Relaxed structures from a DFT study of Ge at the Σ5 (310)[001] symmetric tilt grain boundary in fcc Ir

They can include metastable forms and reference structures, such as a clean host or a free molecule. Learned potentials proposed many of the starting structures, and made any amorphous part.

A periodic cell (GeIr175), relaxed in r2SCAN with the first 24 atoms held:
176
Lattice="7.69 6.0794 0 -7.69 6.0794 0 0 0 27.5599" pbc="T T T"
Ir -0.961 2.527 0.591
Ir 2.884 2.526 0.591
Ir -0.961 8.606 0.591
Ir 2.884 8.606 0.591
Ir -6.729 6.672 1.089
Ir -2.884 6.672 1.089
Ir 0.961 6.672 1.089
Ir 4.806 6.672 1.089
Ir -4.806 4.866 1.811
Ir -0.961 4.866 1.811
Ir 2.884 4.866 1.811
Ir -0.961 10.945 1.811
Ir -0.961 1.826 25.749
Ir -4.806 7.905 25.749
Ir -0.961 7.905 25.749
Ir 2.884 7.905 25.749
Ir -2.884 3.633 26.471
Ir 0.961 3.632 26.471
Ir -2.884 9.712 26.471
Ir 0.961 9.712 26.471
Ir -4.806 5.566 26.968
Ir -0.961 5.566 26.968
Ir 2.884 5.566 26.968
Ir 6.729 5.566 26.968
Ir -2.883 3.011 2.319
Ir 0.962 3.015 2.317
Ir -2.883 9.091 2.316
Ir 0.962 9.094 2.316
Ir -0.957 1.217 2.912
Ir -4.807 7.297 2.915
Ir -0.96 7.297 2.914
Ir 2.881 7.297 2.913
Ir -6.731 5.442 3.543
Ir -2.886 5.444 3.541
Ir 0.96 5.442 3.543
Ir 4.805 5.444 3.543
Ir -0.965 3.628 4.186
Ir 2.882 3.63 4.189
Ir -0.963 9.71 4.189
Ir 2.884 9.709 4.187
Ir 0.962 1.815 4.757
Ir -2.884 7.895 4.758
Ir 0.959 7.894 4.756
Ir 4.805 7.894 4.77
Ir -4.806 6.062 5.359
Ir -0.963 6.062 5.359
Ir 2.885 6.061 5.361
Ir 6.726 6.062 5.362
Ir -2.885 4.245 5.976
Ir 0.96 4.246 5.979
Ir 4.804 4.239 5.982
Ir 0.959 10.325 5.978
Ir -0.953 2.406 6.612
Ir 2.884 2.402 6.609
Ir -0.963 8.482 6.609
Ir 2.872 8.486 6.612
Ir -6.729 6.679 7.178
Ir -2.887 6.688 7.18
Ir 0.958 6.679 7.178
Ir 4.804 6.686 7.173
Ir -4.807 4.843 7.801
Ir -0.964 4.843 7.801
Ir 2.883 4.839 7.809
Ir -0.965 10.917 7.81
Ir -2.887 3.03 8.428
Ir 0.952 3.022 8.411
Ir -2.886 9.107 8.441
Ir 0.966 9.102 8.411
Ir -0.962 1.191 9.02
Ir -4.808 7.274 9.027
Ir -0.965 7.273 9.027
Ir 2.877 7.271 9.022
Ir -6.735 5.457 9.596
Ir -2.886 5.453 9.593
Ir 0.963 5.457 9.596
Ir 4.804 5.461 9.581
Ir -0.961 3.634 10.238
Ir 2.878 9.714 10.237
Ir 2.886 3.642 10.279
Ir -0.969 9.72 10.278
Ir 0.974 1.799 10.872
Ir -2.886 7.845 10.864
Ir 4.802 7.85 10.884
Ir 0.942 7.878 10.872
Ir 2.849 6.106 11.443
Ir 6.755 6.104 11.443
Ir -4.815 6.063 11.461
Ir -0.961 6.063 11.462
Ge 4.804 4.215 11.935
Ir -2.888 4.216 11.958
Ir 0.954 4.224 11.973
Ir 0.959 10.304 11.974
Ir -0.971 2.414 12.714
Ir 2.862 2.366 12.727
Ir -0.944 8.444 12.729
Ir 2.888 8.495 12.714
Ir -2.887 6.546 13.187
Ir 4.803 6.459 13.167
Ir -6.726 6.567 13.196
Ir 0.953 6.567 13.196
Ir -2.886 9.719 14.295
Ir -2.885 3.579 14.369
Ir 0.952 3.577 14.377
Ir 0.968 9.657 14.378
Ir -4.807 5.503 14.875
Ir -0.966 5.503 14.876
Ir 2.858 5.511 14.877
Ir 6.748 5.51 14.876
Ir 0.956 1.235 15.588
Ir -2.887 7.333 15.566
Ir 0.959 7.313 15.588
Ir 4.802 7.313 15.567
Ir -0.967 3.083 16.092
Ir 2.892 3.091 16.069
Ir -0.976 9.171 16.067
Ir 2.884 9.163 16.092
Ir -2.887 4.883 16.694
Ir 0.956 4.879 16.698
Ir 4.803 4.883 16.692
Ir 0.96 10.958 16.698
Ir -4.804 6.735 17.31
Ir -0.969 6.735 17.31
Ir 2.884 6.728 17.312
Ir 6.725 6.729 17.313
Ir -2.885 2.463 17.958
Ir 0.966 2.463 17.959
Ir -2.885 8.542 17.956
Ir 0.955 8.543 17.959
Ir -4.808 4.271 18.533
Ir -0.964 4.271 18.533
Ir 2.882 4.271 18.528
Ir -0.965 10.35 18.528
Ir -6.73 6.103 19.134
Ir -2.887 6.103 19.133
Ir 0.957 6.103 19.134
Ir 4.804 6.103 19.131
Ir -0.96 1.837 19.751
Ir -4.806 7.917 19.752
Ir -0.963 7.917 19.752
Ir 2.88 7.916 19.751
Ir -2.886 3.675 20.38
Ir 0.96 3.677 20.381
Ir -2.886 9.756 20.38
Ir 0.959 9.756 20.381
Ir -4.807 5.471 20.951
Ir -0.962 5.471 20.951
Ir 2.882 5.471 20.95
Ir 6.728 5.471 20.951
Ir 0.961 1.232 21.578
Ir -2.885 7.311 21.579
Ir 0.958 7.311 21.578
Ir 4.805 7.31 21.576
Ir -0.961 3.044 22.198
Ir 2.884 3.045 22.198
Ir -0.961 9.124 22.198
Ir 2.884 9.124 22.198
Ir -2.884 4.873 22.801
Ir 0.961 4.874 22.802
Ir 4.806 4.874 22.801
Ir 0.961 10.953 22.802
Ir -4.808 6.685 23.37
Ir -0.963 6.685 23.37
Ir 2.882 6.685 23.368
Ir 6.727 6.685 23.369
Ir -2.884 2.416 24.019
Ir 0.961 2.416 24.019
Ir -2.884 8.495 24.019
Ir 0.961 8.495 24.019
Ir -4.806 4.267 24.644
Ir -0.96 4.266 24.643
Ir 2.885 4.267 24.644
Ir -0.961 10.346 24.644
Ir -6.728 6.06 25.243
Ir -2.883 6.06 25.244
Ir 0.962 6.061 25.243
Ir 4.807 6.06 25.242

A periodic cell (GeIr175), relaxed in r2SCAN with the first 24 atoms held:
176
Lattice="7.69 6.0794 0 -7.69 6.0794 0 0 0 27.5599" pbc="T T T"
Ir -0.961 2.527 0.591
Ir 2.884 2.526 0.591
Ir -0.961 8.606 0.591
Ir 2.884 8.606 0.591
Ir -6.729 6.672 1.089
Ir -2.884 6.672 1.089
Ir 0.961 6.672 1.089
Ir 4.806 6.672 1.089
Ir -4.806 4.866 1.811
Ir -0.961 4.866 1.811
Ir 2.884 4.866 1.811
Ir -0.961 10.945 1.811
Ir -0.961 1.826 25.749
Ir -4.806 7.905 25.749
Ir -0.961 7.905 25.749
Ir 2.884 7.905 25.749
Ir -2.884 3.633 26.471
Ir 0.961 3.632 26.471
Ir -2.884 9.712 26.471
Ir 0.961 9.712 26.471
Ir -4.806 5.566 26.968
Ir -0.961 5.566 26.968
Ir 2.884 5.566 26.968
Ir 6.729 5.566 26.968
Ir -2.883 3.021 2.315
Ir 0.962 3.021 2.316
Ir -2.883 9.099 2.318
Ir 0.962 9.101 2.316
Ir -0.962 1.226 2.915
Ir -4.806 7.306 2.914
Ir -0.961 7.306 2.914
Ir 2.884 7.306 2.915
Ir -6.732 5.455 3.541
Ir -2.885 5.455 3.541
Ir 0.961 5.456 3.54
Ir 4.804 5.454 3.542
Ir -0.963 3.645 4.189
Ir 2.881 3.644 4.19
Ir -0.962 9.722 4.19
Ir 2.881 9.724 4.189
Ir 0.961 1.833 4.758
Ir -2.885 7.913 4.758
Ir 0.96 7.913 4.758
Ir 4.805 7.914 4.758
Ir -4.808 6.084 5.36
Ir -0.962 6.084 5.36
Ir 2.885 6.083 5.36
Ir 6.726 6.083 5.36
Ir -2.886 4.269 5.98
Ir 0.958 4.27 5.981
Ir 4.804 4.267 5.992
Ir 0.961 10.349 5.981
Ir -0.964 2.43 6.607
Ir 2.881 2.43 6.609
Ir -0.963 8.509 6.609
Ir 2.882 8.51 6.607
Ir -6.73 6.716 7.176
Ir -2.887 6.712 7.179
Ir 0.958 6.716 7.176
Ir 4.804 6.714 7.178
Ir -4.807 4.876 7.807
Ir -0.964 4.876 7.807
Ir 2.873 4.875 7.812
Ir -0.954 10.955 7.811
Ir -2.887 3.064 8.426
Ir 0.957 3.057 8.425
Ir -2.887 9.146 8.42
Ir 0.959 9.137 8.425
Ir -0.963 1.233 9.025
Ir -4.804 7.309 9.033
Ir -0.97 7.308 9.033
Ir 2.879 7.312 9.025
Ir -6.728 5.502 9.595
Ir -2.886 5.5 9.617
Ir 0.956 5.503 9.595
Ir 4.803 5.506 9.598
Ir -0.967 3.692 10.247
Ir 2.877 3.68 10.246
Ir -0.961 9.76 10.246
Ir 2.882 9.772 10.247
Ir 0.967 1.839 10.867
Ir -2.888 7.932 10.859
Ir 0.947 7.918 10.868
Ir 4.802 7.902 10.857
Ir -4.813 6.11 11.492
Ir -0.966 6.111 11.494
Ir 2.876 6.126 11.461
Ir 6.728 6.124 11.461
Ir -2.889 4.259 11.979
Ir 0.955 4.276 11.977
Ir 4.8 4.275 11.972
Ir 0.956 10.355 11.977
Ir -0.962 2.447 12.677
Ir 2.859 2.527 12.705
Ir 2.877 8.527 12.677
Ir -0.945 8.608 12.707
Ir -6.741 6.621 13.193
Ge -2.891 6.557 13.155
Ir 0.967 6.62 13.193
Ir 4.803 6.608 13.192
Ir -2.884 3.504 14.374
Ir 0.949 3.524 14.373
Ir 0.971 9.602 14.373
Ir -2.885 9.652 14.372
Ir -4.852 5.415 14.887
Ir -0.92 5.416 14.887
Ir 2.88 5.471 14.865
Ir 6.728 5.471 14.865
Ir -2.887 7.253 15.484
Ir 0.955 1.19 15.602
Ir 0.959 7.269 15.603
Ir 4.802 7.257 15.605
Ir -0.968 3.021 16.104
Ir 2.881 3.042 16.085
Ir -0.965 9.121 16.086
Ir 2.885 9.1 16.104
Ir -2.887 4.841 16.677
Ir 0.957 4.83 16.697
Ir 4.803 4.831 16.701
Ir 0.96 10.909 16.697
Ir -4.801 6.685 17.299
Ir -0.971 6.684 17.3
Ir 2.879 6.683 17.33
Ir 6.728 6.683 17.33
Ir -2.885 8.49 17.939
Ir -2.884 2.417 17.973
Ir 0.965 2.418 17.968
Ir 0.957 8.498 17.969
Ir -4.803 4.234 18.534
Ir -0.968 4.234 18.535
Ir 2.876 4.23 18.526
Ir -0.958 10.309 18.526
Ir -6.728 6.065 19.138
Ir -2.887 6.069 19.129
Ir 0.956 6.065 19.139
Ir 4.803 6.062 19.143
Ir -0.96 1.803 19.758
Ir -4.805 7.881 19.752
Ir -0.965 7.88 19.752
Ir 2.882 7.882 19.758
Ir -2.886 3.647 20.384
Ir 0.958 3.643 20.384
Ir -2.885 9.718 20.371
Ir 0.961 9.723 20.384
Ir -4.805 5.443 20.954
Ir -0.964 5.443 20.954
Ir 2.879 5.44 20.951
Ir 6.731 5.44 20.95
Ir 0.961 1.205 21.581
Ir -2.886 7.284 21.578
Ir 0.957 7.285 21.581
Ir 4.804 7.284 21.581
Ir -0.962 3.023 22.201
Ir 2.883 3.022 22.199
Ir -0.96 9.102 22.199
Ir 2.885 9.102 22.201
Ir -2.884 4.854 22.805
Ir 0.959 4.855 22.803
Ir 4.806 4.852 22.796
Ir 0.962 10.934 22.804
Ir -4.807 6.669 23.371
Ir -0.963 6.669 23.372
Ir 2.882 6.668 23.37
Ir 6.728 6.668 23.37
Ir -2.884 2.402 24.018
Ir 0.962 2.403 24.018
Ir -2.884 8.482 24.017
Ir 0.96 8.482 24.018
Ir -4.806 4.257 24.646
Ir -0.96 4.257 24.646
Ir 2.885 4.257 24.643
Ir -0.96 10.336 24.643
Ir -6.727 6.052 25.244
Ir -2.883 6.053 25.244
Ir 0.962 6.052 25.244
Ir 4.807 6.051 25.241

A periodic cell (GeIr175), relaxed in r2SCAN with the first 24 atoms held:
176
Lattice="7.69 6.0794 0 -7.69 6.0794 0 0 0 27.5599" pbc="T T T"
Ir -0.961 2.527 0.591
Ir 2.884 2.526 0.591
Ir -0.961 8.606 0.591
Ir 2.884 8.606 0.591
Ir -6.729 6.672 1.089
Ir -2.884 6.672 1.089
Ir 0.961 6.672 1.089
Ir 4.806 6.672 1.089
Ir -4.806 4.866 1.811
Ir -0.961 4.866 1.811
Ir 2.884 4.866 1.811
Ir -0.961 10.945 1.811
Ir -0.961 1.826 25.749
Ir -4.806 7.905 25.749
Ir -0.961 7.905 25.749
Ir 2.884 7.905 25.749
Ir -2.884 3.633 26.471
Ir 0.961 3.632 26.471
Ir -2.884 9.712 26.471
Ir 0.961 9.712 26.471
Ir -4.806 5.566 26.968
Ir -0.961 5.566 26.968
Ir 2.884 5.566 26.968
Ir 6.729 5.566 26.968
Ir -2.882 3.019 2.315
Ir 0.961 3.018 2.315
Ir -2.883 9.099 2.312
Ir 0.961 9.099 2.312
Ir -0.962 1.222 2.919
Ir -4.806 7.304 2.912
Ir -0.961 7.303 2.912
Ir 2.883 7.304 2.912
Ir -6.729 5.452 3.536
Ir -2.885 5.453 3.539
Ir 0.959 5.453 3.539
Ir 4.803 5.452 3.537
Ir -0.964 3.64 4.187
Ir 2.882 3.639 4.185
Ir -0.963 9.722 4.184
Ir 2.882 9.719 4.185
Ir 0.961 1.829 4.754
Ir -2.882 7.908 4.754
Ir 0.958 7.909 4.754
Ir 4.805 7.908 4.754
Ir -4.806 6.078 5.355
Ir -0.962 6.078 5.357
Ir 2.882 6.077 5.355
Ir 6.728 6.074 5.367
Ir -2.887 4.262 5.976
Ir 0.961 4.261 5.976
Ir 4.805 4.263 5.974
Ir 0.958 10.343 5.973
Ir -0.964 2.419 6.6
Ir 2.888 2.425 6.601
Ir -0.964 8.502 6.605
Ir 2.876 8.504 6.601
Ir -6.72 6.711 7.178
Ir -2.885 6.705 7.172
Ir 0.958 6.705 7.173
Ir 4.792 6.711 7.178
Ir -4.812 4.863 7.798
Ir -0.963 4.863 7.799
Ir 2.885 4.863 7.798
Ir -0.963 10.95 7.791
Ir -2.885 3.047 8.411
Ir 0.956 3.047 8.411
Ir -2.881 9.135 8.425
Ir 0.952 9.135 8.425
Ir -0.965 1.22 9.025
Ir -4.809 7.3 9.016
Ir -0.965 7.305 9.027
Ir 2.88 7.301 9.016
Ir -6.736 5.486 9.592
Ir -2.887 5.487 9.589
Ir 0.959 5.487 9.589
Ir 4.808 5.486 9.592
Ir -0.965 3.652 10.23
Ir 2.873 3.676 10.23
Ir 2.888 9.755 10.231
Ir -0.964 9.754 10.27
Ir 0.959 1.815 10.863
Ir -2.886 7.901 10.851
Ir 0.952 7.901 10.852
Ir 4.801 7.896 10.863
Ir -0.965 6.06 11.412
Ir -4.799 6.113 11.459
Ir 2.867 6.114 11.46
Ir 6.723 6.097 11.472
Ir -2.881 4.263 11.97
Ir 0.949 4.261 11.968
Ir 4.755 4.277 11.964
Ir 1.002 10.354 11.966
Ir -0.965 2.448 12.689
Ir 2.888 2.461 12.676
Ir 2.872 8.539 12.677
Ge -0.966 8.485 12.844
Ir -6.722 6.605 13.191
Ir -2.875 6.608 13.195
Ir 0.947 6.604 13.195
Ir 4.793 6.605 13.192
Ir -2.885 3.534 14.371
Ir 0.96 3.535 14.371
Ir -2.883 9.598 14.357
Ir 0.958 9.597 14.359
Ir -4.805 5.472 14.871
Ir -0.964 5.464 14.876
Ir 2.877 5.473 14.873
Ir 6.726 5.463 14.858
Ir 0.957 1.196 15.597
Ir -2.888 7.268 15.612
Ir 0.958 7.268 15.612
Ir 4.803 7.276 15.598
Ir -0.964 3.041 16.099
Ir 2.881 3.042 16.101
Ir -0.965 9.122 16.106
Ir 2.881 9.122 16.101
Ir -2.887 4.839 16.697
Ir 0.958 4.839 16.697
Ir 4.805 4.839 16.692
Ir 0.957 10.919 16.692
Ir -4.813 6.692 17.325
Ir -0.964 6.69 17.33
Ir 2.886 6.691 17.326
Ir 6.726 6.692 17.325
Ir -2.886 2.428 17.971
Ir 0.962 2.427 17.971
Ir -2.884 8.506 17.972
Ir 0.959 8.506 17.971
Ir -4.811 4.239 18.537
Ir -0.963 4.239 18.54
Ir 2.884 4.24 18.537
Ir -0.963 10.323 18.542
Ir -6.73 6.069 19.141
Ir -2.889 6.071 19.143
Ir 0.96 6.071 19.143
Ir 4.804 6.069 19.14
Ir -0.962 1.807 19.757
Ir -4.807 7.888 19.763
Ir -0.962 7.888 19.762
Ir 2.883 7.888 19.762
Ir -2.886 3.651 20.387
Ir 0.959 3.651 20.387
Ir -2.885 9.73 20.388
Ir 0.96 9.731 20.388
Ir -4.808 5.446 20.958
Ir -0.962 5.447 20.958
Ir 2.883 5.446 20.958
Ir 6.728 5.447 20.958
Ir 0.959 1.209 21.584
Ir -2.885 7.29 21.585
Ir 0.96 7.29 21.585
Ir 4.805 7.289 21.584
Ir -0.961 3.026 22.202
Ir 2.884 3.027 22.203
Ir -0.961 9.106 22.204
Ir 2.884 9.106 22.203
Ir -2.884 4.859 22.806
Ir 0.961 4.858 22.806
Ir 4.806 4.859 22.808
Ir 0.961 10.938 22.808
Ir -4.808 6.672 23.375
Ir -0.963 6.671 23.374
Ir 2.882 6.672 23.374
Ir 6.727 6.671 23.373
Ir -2.884 2.405 24.02
Ir 0.96 2.405 24.02
Ir -2.884 8.485 24.021
Ir 0.961 8.484 24.021
Ir -4.805 4.259 24.646
Ir -0.961 4.26 24.647
Ir 2.885 4.259 24.647
Ir -0.96 10.339 24.647
Ir -6.728 6.054 25.246
Ir -2.883 6.054 25.245
Ir 0.962 6.054 25.245
Ir 4.807 6.055 25.246

A periodic cell (GeIr176), relaxed in r2SCAN with the first 24 atoms held:
177
Lattice="7.69 6.0794 0 -7.69 6.0794 0 0 0 27.5599" pbc="T T T"
Ir -0.961 2.527 0.591
Ir 2.884 2.526 0.591
Ir -0.961 8.606 0.591
Ir 2.884 8.606 0.591
Ir -6.729 6.672 1.089
Ir -2.884 6.672 1.089
Ir 0.961 6.672 1.089
Ir 4.806 6.672 1.089
Ir -4.806 4.866 1.811
Ir -0.961 4.866 1.811
Ir 2.884 4.866 1.811
Ir -0.961 10.945 1.811
Ir -0.961 1.826 25.749
Ir -4.806 7.905 25.749
Ir -0.961 7.905 25.749
Ir 2.884 7.905 25.749
Ir -2.884 3.633 26.471
Ir 0.961 3.632 26.471
Ir -2.884 9.712 26.471
Ir 0.961 9.712 26.471
Ir -4.806 5.566 26.968
Ir -0.961 5.566 26.968
Ir 2.884 5.566 26.968
Ir 6.729 5.566 26.968
Ir -2.884 3.018 2.304
Ir 0.963 3.019 2.306
Ir -2.884 9.098 2.306
Ir 0.963 9.098 2.305
Ir -0.959 1.223 2.903
Ir -4.806 7.3 2.906
Ir -0.963 7.302 2.903
Ir 2.884 7.297 2.909
Ir 0.957 5.449 3.53
Ir 4.808 5.448 3.53
Ir -6.729 5.451 3.529
Ir -2.886 5.45 3.529
Ir -0.963 3.635 4.172
Ir 2.882 3.636 4.179
Ir -0.963 9.714 4.172
Ir 2.882 9.715 4.171
Ir 0.963 1.823 4.743
Ir -2.887 7.902 4.744
Ir 0.959 7.903 4.734
Ir 4.807 7.903 4.734
Ir -4.807 6.072 5.344
Ir -0.966 6.071 5.34
Ir 2.884 6.068 5.348
Ir 6.732 6.072 5.34
Ir -2.887 4.254 5.956
Ir 0.955 4.255 5.962
Ir 4.808 4.254 5.962
Ir 0.962 10.334 5.955
Ir -0.955 2.418 6.578
Ir 2.881 2.409 6.591
Ir -0.97 8.497 6.578
Ir 2.883 8.489 6.568
Ir -6.728 6.694 7.158
Ir -2.888 6.694 7.158
Ir 0.941 6.702 7.154
Ir 4.822 6.703 7.154
Ir -4.809 4.856 7.78
Ir -0.971 4.851 7.777
Ir 2.882 4.864 7.755
Ir -0.955 10.93 7.776
Ir -2.904 3.035 8.373
Ir 0.97 3.041 8.411
Ir -2.898 9.12 8.412
Ir 0.976 9.115 8.373
Ir -0.955 1.211 8.984
Ir -4.81 7.296 9.04
Ir -0.972 7.291 8.984
Ir 2.88 7.286 8.978
Ir 0.964 5.469 9.545
Ir 4.8 5.47 9.545
Ir -6.711 5.477 9.579
Ir -2.906 5.478 9.579
Ir -1 3.638 10.166
Ir 2.883 3.656 10.21
Ir -0.928 9.718 10.166
Ir 2.881 9.725 10.21
Ir 0.965 1.81 10.847
Ir -2.897 7.889 10.847
Ir 0.968 7.869 10.822
Ir 4.793 7.867 10.822
Ir -0.972 6.107 11.387
Ir 2.879 6.123 11.415
Ir 6.731 6.107 11.388
Ir -4.81 6.11 11.472
Ir -2.888 4.208 11.934
Ir 0.778 4.271 11.913
Ir 4.98 4.27 11.914
Ir 0.953 10.288 11.934
Ir -0.968 2.417 12.644
Ir -0.961 8.495 12.645
Ir 2.881 8.528 12.665
Ge 2.88 4.016 12.989
Ir -6.866 6.454 13.187
Ir -2.752 6.451 13.187
Ir 0.927 6.608 13.185
Ir 4.835 6.61 13.186
Ir -4.808 7.822 13.871
Ir -2.882 3.526 14.368
Ir 0.838 3.562 14.401
Ir -2.765 9.64 14.402
Ir 0.958 9.606 14.368
Ir -4.81 5.379 14.888
Ir -0.969 5.483 14.933
Ir 6.73 5.483 14.932
Ir 2.88 5.57 14.903
Ir 0.943 1.211 15.583
Ir -2.875 7.289 15.583
Ir 0.959 7.28 15.619
Ir 4.799 7.281 15.62
Ir 2.881 9.103 16.124
Ir -0.987 3.043 16.154
Ir 2.88 3.083 16.157
Ir -0.942 9.123 16.154
Ir -2.894 4.84 16.718
Ir 4.801 4.859 16.75
Ir 0.965 10.92 16.718
Ir 0.96 4.858 16.751
Ir -4.809 6.696 17.349
Ir -0.963 6.694 17.346
Ir 6.725 6.695 17.347
Ir 2.881 6.694 17.388
Ir -2.89 2.432 17.994
Ir 0.963 2.436 17.988
Ir -2.887 8.515 17.989
Ir 0.966 8.511 17.993
Ir -4.809 4.245 18.556
Ir 2.881 4.246 18.583
Ir -0.968 4.252 18.565
Ir -0.959 10.332 18.564
Ir -6.729 6.076 19.155
Ir -2.889 6.077 19.155
Ir 0.969 6.076 19.184
Ir 4.794 6.075 19.183
Ir -0.96 1.813 19.777
Ir -4.808 7.891 19.779
Ir -0.965 7.891 19.776
Ir 2.883 7.901 19.802
Ir -2.883 3.655 20.403
Ir 0.959 3.655 20.406
Ir -2.884 9.735 20.405
Ir 0.957 9.735 20.402
Ir -4.807 5.449 20.971
Ir -0.964 5.453 20.975
Ir 2.883 5.46 20.997
Ir 6.73 5.454 20.975
Ir 0.96 1.211 21.597
Ir -2.885 7.291 21.596
Ir 0.955 7.298 21.606
Ir 4.81 7.298 21.606
Ir -0.96 3.033 22.219
Ir 2.884 3.028 22.213
Ir -0.962 9.113 22.219
Ir 2.885 9.11 22.218
Ir -2.884 4.861 22.817
Ir 0.962 4.862 22.819
Ir 4.805 4.862 22.818
Ir 0.961 10.941 22.818
Ir -4.808 6.673 23.382
Ir -0.964 6.675 23.384
Ir 2.882 6.676 23.392
Ir 6.728 6.675 23.385
Ir -2.884 2.411 24.034
Ir 0.961 2.408 24.026
Ir -2.884 8.487 24.027
Ir 0.961 8.491 24.034
Ir -4.806 4.261 24.653
Ir -0.961 4.262 24.656
Ir 2.885 4.259 24.655
Ir -0.96 10.34 24.656
Ir -6.727 6.057 25.251
Ir -2.883 6.058 25.252
Ir 0.961 6.056 25.253
Ir 4.808 6.056 25.252

A periodic cell (GeIr175), relaxed in r2SCAN with the first 24 atoms held:
176
Lattice="7.69 6.0794 0 -7.69 6.0794 0 0 0 27.5599" pbc="T T T"
Ir -0.961 2.527 0.591
Ir 2.884 2.526 0.591
Ir -0.961 8.606 0.591
Ir 2.884 8.606 0.591
Ir -6.729 6.672 1.089
Ir -2.884 6.672 1.089
Ir 0.961 6.672 1.089
Ir 4.806 6.672 1.089
Ir -4.806 4.866 1.811
Ir -0.961 4.866 1.811
Ir 2.884 4.866 1.811
Ir -0.961 10.945 1.811
Ir -0.961 1.826 25.749
Ir -4.806 7.905 25.749
Ir -0.961 7.905 25.749
Ir 2.884 7.905 25.749
Ir -2.884 3.633 26.471
Ir 0.961 3.632 26.471
Ir -2.884 9.712 26.471
Ir 0.961 9.712 26.471
Ir -4.806 5.566 26.968
Ir -0.961 5.566 26.968
Ir 2.884 5.566 26.968
Ir 6.729 5.566 26.968
Ir -2.882 3.018 2.315
Ir 0.962 3.017 2.315
Ir -2.885 9.095 2.313
Ir 0.963 9.095 2.313
Ir -0.962 1.223 2.914
Ir -4.807 7.3 2.912
Ir -0.961 7.302 2.912
Ir 2.884 7.301 2.912
Ir -6.731 5.448 3.538
Ir -2.886 5.448 3.541
Ir 0.96 5.447 3.541
Ir 4.805 5.448 3.539
Ir -0.963 3.635 4.187
Ir 2.881 3.634 4.185
Ir -0.963 9.71 4.194
Ir 2.882 9.713 4.186
Ir 0.96 1.822 4.755
Ir -2.886 7.901 4.753
Ir 0.961 7.901 4.753
Ir 4.805 7.902 4.754
Ir -4.806 6.071 5.356
Ir -0.962 6.07 5.359
Ir 2.882 6.07 5.355
Ir 6.727 6.07 5.354
Ir -2.884 4.252 5.978
Ir 0.958 4.252 5.978
Ir 4.798 4.257 5.981
Ir 0.965 10.337 5.981
Ir -0.963 2.411 6.604
Ir 2.886 2.411 6.605
Ir -0.964 8.496 6.591
Ir 2.877 8.49 6.605
Ir -6.729 6.694 7.172
Ir -2.884 6.695 7.179
Ir 0.956 6.695 7.179
Ir 4.8 6.694 7.172
Ir -4.811 4.852 7.795
Ir -0.963 4.852 7.809
Ir 2.885 4.852 7.796
Ir -0.964 10.94 7.807
Ir -2.887 3.032 8.417
Ir 0.959 3.032 8.417
Ir -2.877 9.111 8.418
Ir 0.948 9.111 8.418
Ir -0.964 1.203 9.022
Ir -4.806 7.287 9.023
Ir -0.964 7.272 9.041
Ir 2.878 7.288 9.022
Ir -6.726 5.468 9.587
Ir -2.895 5.459 9.584
Ir 0.967 5.458 9.582
Ir 4.799 5.469 9.587
Ir -0.965 3.648 10.243
Ir 2.884 3.659 10.23
Ir -0.965 9.731 10.245
Ir 2.877 9.737 10.23
Ir 0.965 1.806 10.862
Ir -2.871 7.887 10.863
Ir 0.939 7.886 10.863
Ir 4.795 7.885 10.862
Ir -4.79 6.092 11.468
Ir 2.858 6.093 11.468
Ir 6.725 6.096 11.458
Ge -0.964 6.111 11.579
Ir -2.915 4.229 11.963
Ir 0.983 4.23 11.963
Ir 4.795 4.256 11.965
Ir 0.964 10.335 11.964
Ir -0.965 2.444 12.68
Ir 2.898 2.429 12.69
Ir 2.863 8.51 12.689
Ir -0.966 8.657 12.743
Ir -6.724 6.586 13.186
Ir -2.864 6.583 13.177
Ir 0.936 6.585 13.178
Ir 4.794 6.586 13.186
Ir -2.881 3.561 14.374
Ir 0.956 3.561 14.374
Ir -2.898 9.642 14.374
Ir 0.974 9.639 14.373
Ir -4.81 5.481 14.873
Ir -0.963 5.479 14.894
Ir 2.882 5.481 14.873
Ir 6.727 5.498 14.87
Ir 0.957 1.217 15.588
Ir -2.882 7.294 15.587
Ir 0.952 7.294 15.589
Ir 4.803 7.296 15.588
Ir -0.964 3.062 16.099
Ir 2.878 3.062 16.095
Ir -0.964 9.145 16.085
Ir 2.883 9.141 16.096
Ir -2.889 4.859 16.699
Ir 0.961 4.859 16.7
Ir 4.801 4.861 16.693
Ir 0.959 10.94 16.693
Ir -4.807 6.712 17.317
Ir -0.964 6.713 17.321
Ir 2.88 6.712 17.317
Ir 6.727 6.71 17.32
Ir -2.883 2.443 17.969
Ir 0.959 2.443 17.968
Ir -2.884 8.524 17.964
Ir 0.961 8.525 17.964
Ir -4.81 4.255 18.537
Ir -0.963 4.256 18.538
Ir 2.883 4.255 18.537
Ir -0.964 10.335 18.532
Ir -6.731 6.086 19.138
Ir -2.887 6.088 19.139
Ir 0.959 6.088 19.139
Ir 4.803 6.086 19.139
Ir -0.962 1.822 19.758
Ir -4.807 7.902 19.758
Ir -0.962 7.902 19.757
Ir 2.883 7.902 19.758
Ir -2.886 3.664 20.385
Ir 0.96 3.664 20.384
Ir -2.885 9.742 20.383
Ir 0.959 9.742 20.384
Ir -4.808 5.459 20.955
Ir -0.962 5.459 20.956
Ir 2.883 5.458 20.956
Ir 6.728 5.458 20.954
Ir 0.96 1.221 21.582
Ir -2.885 7.3 21.582
Ir 0.959 7.3 21.582
Ir 4.805 7.301 21.582
Ir -0.961 3.036 22.201
Ir 2.884 3.035 22.201
Ir -0.961 9.115 22.201
Ir 2.884 9.115 22.202
Ir -2.884 4.866 22.805
Ir 0.961 4.866 22.805
Ir 4.806 4.866 22.804
Ir 0.96 10.945 22.805
Ir -4.807 6.678 23.372
Ir -0.963 6.678 23.372
Ir 2.882 6.678 23.373
Ir 6.727 6.678 23.372
Ir -2.884 2.41 24.02
Ir 0.961 2.41 24.02
Ir -2.884 8.49 24.021
Ir 0.961 8.49 24.021
Ir -4.805 4.262 24.645
Ir -0.96 4.263 24.646
Ir 2.885 4.262 24.645
Ir -0.96 10.342 24.645
Ir -6.727 6.057 25.244
Ir -2.883 6.057 25.244
Ir 0.963 6.057 25.244
Ir 4.807 6.057 25.243
